Calculated properties

| Compound | Space group | Case | Method | Height above the unrelaxed terrace [Å] | Shortest N-Cu distance [Å] |
|---|---|---|---|---|---|
| cubic copper | Fm-3m | adsorbed N* on the (111) facet, N in a mid-terrace hcp site on unreconstructed vicinal (332), coordinated to 3 terrace Cu, close-packed B-type steps (triangular microfacet), terrace width 11.7 Å, one N per 7.6 Å of step | DFT (PBEsol) | 1.02 | 1.82 |